ThO2 in Fm-3m | HSE06 | cell parameter a: 5.580 Å [measured: a = 5.6 Å (fluorite, 298 K)]